First-principles data

| Compound | Space group | Functional | Result |
|---|---|---|---|
| orthorhombic Zr3WN6 | Cmc2_1 | r²SCAN shifted to the HSE06 gap | refractive index at 589 nm for light polarized along a 3.08; refractive index at 589 nm for light polarized along b 2.96; index of refraction along c at a wavelength of 589 nm 3.16 |
| triclinic C6H9Br2IN2 | P-1 | r²SCAN+rVV10 shifted to the HSE06 gap | index of refraction at 589 nm for light polarized 23° from the c-axis 1.84; principal refractive index at 589 nm (10° from a) 1.93; n(589 nm) at 19° from the b axis 2.48 |
| orthorhombic Ba2YInO5 | Cmc2_1 | r²SCAN shifted to the HSE06 gap | refractive index at 589 nm for light polarized along a 2.01; refractive index at 589 nm for light polarized along b 2.02; index of refraction along c at a wavelength of 589 nm 1.97 |
| monoclinic MoO2(TeO3) | Cc | r²SCAN shifted to the HSE06 gap | refractive index at 589 nm for light polarized along b 2.30; index of refraction at 589 nm for light polarized 21° from the c-axis 2.33; principal refractive index at 589 nm (43° from a) 2.57 |
| triclinic KHgF6 | P-1 | r²SCAN shifted to the HSE06 gap | refractive index at 589 nm normal to the bc plane 1.92; index of refraction at 589 nm for light polarized 33° from the c-axis 2.28; n(589 nm) at 47° from the b axis 3.13 |
| rhombohedral PbZn(SO4)2 | R-3 | r²SCAN shifted to the HSE06 gap with spin–orbit coupling | ordinary refractive index at 589 nm 1.87; index of refraction along c at a wavelength of 589 nm 1.84 |
| K5SiO4(OH) | C2/m | r²SCAN shifted to the HSE06 gap | principal refractive index at 589 nm (52° from a) 1.58; index of refraction at 589 nm for light polarized 35° from the c-axis 1.59; refractive index at 589 nm for light polarized along b 1.59 |
| triclinic C8H18Cl6N10P6 | P-1 | r²SCAN+rVV10 shifted to the HSE06 gap | n(589 nm) at 26° from the b axis 1.74; index of refraction at 589 nm for light polarized 53° from the c-axis 1.76; principal refractive index at 589 nm (43° from a) 1.76 |
| orthorhombic Cd2(C4O4)(OH)2 | Pbca | r²SCAN+rVV10 shifted to the HSE06 gap | refractive index at 589 nm for light polarized along a 1.94; refractive index at 589 nm for light polarized along b 2.03; index of refraction along c at a wavelength of 589 nm 1.76 |
| TaI2Br2 | Immm | r²SCAN+rVV10 shifted to the HSE06 gap | refractive index at 589 nm for light polarized along a 2.91; refractive index at 589 nm for light polarized along b 2.82; index of refraction along c at a wavelength of 589 nm 2.60 |
| Na3TaS4 | Fdd2 | r²SCAN shifted to the HSE06 gap | refractive index at 589 nm for light polarized along a 2.23; refractive index at 589 nm for light polarized along b 2.21; index of refraction along c at a wavelength of 589 nm 2.24 |
| SrNbH5 | Pnnm | r²SCAN shifted to the HSE06 gap | refractive index at 589 nm for light polarized along a 2.23; refractive index at 589 nm for light polarized along b 2.74; index of refraction along c at a wavelength of 589 nm 2.40 |